According to optB88-vdW//rev-vdW-DF2, atomic O adsorbed on Ru(10-15) precovered with 1.2 dmbd per nm² (1.69 nm² cell, dmbd: 2,3-dimethylbutadiene) (remark: the same calculation in rev-vdW-DF2 missed its lab check on clean surfaces; the clean surface's cell may differ in width) has an adsorption energy penalty vs. the clean surface (positive = weaker binding) of -0.09 eV.

According to rev-vdW-DF2, N2H4 adsorbed on Ir(111) precovered with 1.9 (Cp) per nm² (1.61 nm² cell) (remark: this method missed its lab check on clean surfaces; the layer has a lower arrangement that the search missed; the clean surface's cell may differ in width) has an adsorption energy penalty vs. the clean surface (positive = weaker binding) of 0.33 eV.

According to RPBE//rev-vdW-DF2, Co(iPr-amd)2 adsorbed on Si-terminated CoSi2(111) precovered with 4.0 CH3 per nm² (1.49 nm² cell, iPr-amd: N,N'-diisopropylacetamidinate) (remark: the same calculation in rev-vdW-DF2 missed its lab check on clean surfaces; may be bound too weakly, as this method favours another spin; it binds differently on the clean surface) has an adsorption energy penalty vs. the clean surface (positive = weaker binding) of -0.27 eV.

According to r2SCAN+rVV10//rev-vdW-DF2, MoO$_2$Cl$_2$* on CH$_3$-precovered Si-terminated t-MoSi$_2$(112) (6.5 CH$_3$ per nm²) (simulation cell of 1.24 nm² in the surface plane) (remark: the same calculation in rev-vdW-DF2 missed its lab check on clean surfaces; the surface itself rearranges; the layer rearranges into a higher form than its reference, and a lower one may exist; it may split as it lands; an adsorbed state may be short-lived; the layer has a lower arrangement that the search missed; may include a further rebuilding of the surface) has an adsorption energy penalty vs. the clean surface (positive = weaker binding) of 0.24 eV.

According to rev-vdW-DF2, Si2H6 adsorbed on Co/Si-terminated CoSi(100) precovered with 2.6 acac per nm² (1.56 nm² cell, acac: acetylacetonate) (remark: this method missed its lab check on clean surfaces; the surface itself rearranges; the layer rearranges into a higher form than its reference, and a lower one may exist; it may split as it lands; an adsorbed state may be short-lived; the clean surface's cell may differ in width) has an adsorption energy penalty vs. the clean surface (positive = weaker binding) of 1.66 eV.

At the rev-vdW-DF2 level, incoming Zn atom adsorbed on Mo(110) with 14.3 Zn per nm² already on the surface (simulation cell of 1.75 nm² in the surface plane) (remark: this method missed its lab check on clean surfaces; the clean surface's cell may differ in width) shows an adsorption energy penalty vs. the clean surface (positive = weaker binding) of 0.80 eV.

At the RPBE//rev-vdW-DF2 level, the SiH$_4$ adsorbate on the Si termination of TaSi$_2$(10$\bar{1}$2) with an existing CH$_3$ adlayer (7.9 CH$_3$ nm⁻²) (simulation cell of 1.53 nm² in the surface plane) (remark: the same calculation in rev-vdW-DF2 missed its lab check on clean surfaces; the surface itself rearranges; the layer rearranges into a higher form than its reference, and a lower one may exist; it may split as it lands; an adsorbed state may be short-lived; the layer has a lower arrangement that the search missed) shows an adsorption energy penalty vs. the clean surface (positive = weaker binding) of 0.42 eV.

According to optB88-vdW//rev-vdW-DF2, the TaCl$_5$ adsorbate on the Al termination of Al$_3$Ta(110) with an existing C$_2$H$_5$ adlayer (5.0 C$_2$H$_5$ nm⁻²) (simulation cell of 1.4 nm² in the surface plane) (remark: the same calculation in rev-vdW-DF2 missed its lab check on clean surfaces; it binds differently on the clean surface) has an adsorption energy penalty vs. the clean surface (positive = weaker binding) of 1.74 eV.

According to RPBE//rev-vdW-DF2, CoCl_ad on the CoAl(110) facet terminated by both Al and Co and already bearing H adatoms at an areal density of 6.6 nm⁻² (simulation cell of 0.91 nm² in the surface plane) (remark: the same calculation in rev-vdW-DF2 missed its lab check on clean surfaces; the program warned about an electronic state) has an adsorption energy penalty vs. the clean surface (positive = weaker binding) of 0.10 eV.

According to optB88-vdW//rev-vdW-DF2, atomic H adsorbed on Si-terminated C54-TiSi2(111) precovered with 1.7 C6H6 per nm² (1.82 nm² cell) (remark: the same calculation in rev-vdW-DF2 missed its lab check on clean surfaces; the clean surface's cell may differ in width) has an adsorption energy penalty vs. the clean surface (positive = weaker binding) of 0.00 eV.

According to optB88-vdW//rev-vdW-DF2, HCO adsorbed on Rh(111) already carrying 3.0 PF$_3$ adsorbates per square nanometre (simulation cell of 1.01 nm² in the surface plane) (remark: the same calculation in rev-vdW-DF2 missed its lab check on clean surfaces; an adsorbed state may be short-lived) has an adsorption energy penalty vs. the clean surface (positive = weaker binding) of -0.03 eV.

According to optB88-vdW//rev-vdW-DF2, Al(CH$_3$)$_3$_ad on the Al$_3$Sc(111) facet terminated by both Al and Sc and already bearing I adatoms at an areal density of 5.2 nm⁻² (simulation cell of 1.16 nm² in the surface plane) (remark: the same calculation in rev-vdW-DF2 missed its lab check on clean surfaces; it binds differently on the clean surface) has an adsorption energy penalty vs. the clean surface (positive = weaker binding) of 0.42 eV.

According to optB88-vdW//rev-vdW-DF2, SiH3 adsorbed on Si-terminated MnP-type RhSi(011) (axes b < a < c) precovered with 4.4 PF3 per nm² (simulation cell of 1.58 nm² in the surface plane) (remark: the same calculation in rev-vdW-DF2 missed its lab check on clean surfaces; an adsorbed state may be short-lived) has an adsorption energy penalty vs. the clean surface (positive = weaker binding) of 0.69 eV.

At the rev-vdW-DF2 level, the Si$_3$H$_8$ adsorbate on the Si termination of NbSi$_2$(10$\bar{1}$2) with an existing CH$_3$O adlayer (7.8 CH$_3$O nm⁻²) (simulation cell of 1.53 nm² in the surface plane) (remark: this method missed its lab check on clean surfaces; the surface itself rearranges; an adsorbed state may be short-lived; it may split as it lands; it binds differently on the clean surface) shows an adsorption energy penalty vs. the clean surface (positive = weaker binding) of 1.16 eV.

According to RPBE//rev-vdW-DF2, SiH$_3$CH$_3$ adsorbed on the Ni/Si-terminated (111) surface of NiSi precovered with 1.9 dmap per nm² (1.54 nm² cell, dmap: 1-dimethylamino-2-propoxide) (remark: the same calculation in rev-vdW-DF2 missed its lab check on clean surfaces; an adsorbed state may be short-lived; the layer has a lower arrangement that the search missed; the clean surface's cell may differ in width) has an adsorption energy penalty vs. the clean surface (positive = weaker binding) of 0.13 eV.

According to r2SCAN+rVV10//rev-vdW-DF2, SiH$_3$SiH$_2$/Mo$_3$Si(110) (Si-terminated, Si precoverage 14.8 nm⁻²) (simulation cell of 1.35 nm² in the surface plane) (remark: the same calculation in rev-vdW-DF2 missed its lab check on clean surfaces; an adsorbate has partly split; the layer has a lower arrangement that the search missed) has an adsorption energy penalty vs. the clean surface (positive = weaker binding) of 1.42 eV.